Computed values

crystal & space group & method & E_f [eV atom⁻¹] \\
\hline
strontium tungsten nitride SrWN3 & P1 & DFT-r2SCAN & -0.82 \\